SevenNet-l3i5 (machine-learned potential) run on tetragonal TlInSe₂, Sn replacing In (Sn_In), 1 in every 8 substituted finished: substitution energy = 0.53 eV
r²SCAN+rVV10 run on trigonal InAlSbAs [P3m1, #156], Zn replacing In (Zn_In) (next to 3 As and 1 Sb), 1 in every 9 substituted (remark: doubtful: it includes the strain energy of another functional's geometry) finished: substitution energy = -0.02 eV
PBE run on monoclinic TaSbO₅ [Pm, #6], vanadium replacing Sb, 1 in every 4 substituted (remark: doubtful) finished: substitution energy = -3.27 eV
LAK run on β-Ag₂Se, As replacing Se (As_Se), 1 in every 8 substituted (remark: doubtful: it includes the strain energy of another functional's geometry) finished: substitution energy = 1.34 eV
PET-OMat-S (machine-learned potential) run on tetragonal intermetallic MgPd₆Au [P4/mmm, #123], Fe replacing Pd (Fe_Pd) (next to 4 Au and 8 Pd), 1 in every 24 substituted finished: substitution energy = 0.14 eV
r2SCAN run on InSbTe₃, As replacing Te (As_Te) (next to 3 In and 3 Sb) in a sheet, 1 in every 12 substituted (remark: doubtful: it includes the strain energy of another functional's geometry) finished: substitution energy = 0.93 eV
SevenNet-0 (machine-learned potential) run on orthorhombic ordered Ta₁.₅Nb₀.₅O₅ [Amm2, #38], H replacing O (H_O) (site 3 of 6), 1 in every 20 substituted finished: substitution energy = 4.05 eV
PBEsol run on tetragonal nickel copper antimonide Ni₃Cu₃Sb₂ [P-4m2, #115], Ge replacing Sb (Ge_Sb) (next to 8 Cu and 4 Ni), 1 in every 8 substituted finished: substitution energy = -0.39 eV
r²SCAN+D3(BJ)-ATM+SOC run on tetragonal intermetallic BaGa₂ [P4/nmm, #129], Sn replacing Ga (Sn_Ga) (site 2 of 2), 1 in every 16 substituted (remark: doubtful: it includes the strain energy of another functional's geometry) finished: substitution energy = -0.21 eV
SevenNet-0 (machine-learned potential) run on trigonal lanthanum chloride LaCl₃ [P-3, #147], Br replacing Cl (Br_Cl), 1 in every 18 substituted finished: substitution energy = 0.50 eV
PBEsol run on defect chalcopyrite ZnGa2S4 [I-4], N substituting for S, 1 in 20 finished: substitution energy = 2.64 eV
PBE+D3(BJ) run on orthorhombic ordered Ga₀.₅Al₀.₅N [Pmc2₁, #26], Hg replacing Ga (Hg_Ga), 1 in every 8 substituted (remark: doubtful: it includes the strain energy of another functional's geometry) finished: substitution energy = 5.19 eV
optB88-vdW run on triclinic Ge₂Sb₄SeTe₇ [P1, #1], Sn replacing Sb (Sn_Sb) (site 3 of 4), 1 in every 8 substituted (remark: doubtful: it includes the strain energy of another functional's geometry) finished: substitution energy = -0.32 eV
PBEsol run on monoclinic hafnium zirconium titanium oxide HfZr₂TiO₈ [P2, #3], S replacing O (S_O) (site 2 of 4), 1 in every 32 substituted finished: substitution energy = 4.29 eV
PET-OMat-S (machine-learned potential) run on rhombohedral intermetallic HfOs [R-3m, #166], Nb replacing Hf (Nb_Hf), 1-in-16 doping, with +2% equibiaxial strain parallel to (111) finished: substitution energy = 1.22 eV
SevenNet-l3i5 (machine-learned potential) run on tetragonal HfGeO₄ [I4₁/a, #88], Sb replacing Ge (Sb_Ge), 1 in every 4 substituted finished: substitution energy = 2.09 eV
MACE-MPA-0 (machine-learned potential) run on Fe3Al [Fm-3m], In substituting for Al, 1 in 8 finished: substitution energy = 1.62 eV
SevenNet-0 (machine-learned potential) run on WN [P63/mmc], Ta substituting for W (site 2 of 2), 1 in 16 finished: substitution energy = -1.24 eV
LDA run on tetragonal ordered HgS₀.₂₅Te₀.₇₅ [I-42m, #121], P replacing S (P_S), 1 in every 4 substituted finished: substitution energy = 0.96 eV
r2SCAN run on hexagonal ordered Sn₀.₅Ge₀.₅ [P6₃mc, #186], Sb replacing Ge (Sb_Ge), 1 in every 18 substituted (remark: doubtful) finished: substitution energy = 0.45 eV
PET-OMat-S (machine-learned potential) run on ferroelectric LiTaO₃ [R3c, #161], Zr replacing Ta (Zr_Ta), 1 in every 8 substituted finished: substitution energy = 0.57 eV
PBEsol run on tetragonal strontium hafnium tin oxide Sr₂HfSnO₆ [I4/m, #87], Pb replacing Sn (Pb_Sn), 1 in every 4 substituted finished: substitution energy = 2.96 eV
PET-OMat-S (machine-learned potential) run on GeSi2C2Sn [P3m1], Ga substituting for Ge, 1 in 4 finished: substitution energy = 0.00 eV
revPBE run on PdAu [R-3m], Ag substituting for Au, under +0.8% of biaxial strain in the (0001) plane ({111} on the underlying cubic axes), 1 in 16 (remark: doubtful: it includes the strain energy of another functional's geometry) finished: substitution energy = -0.11 eV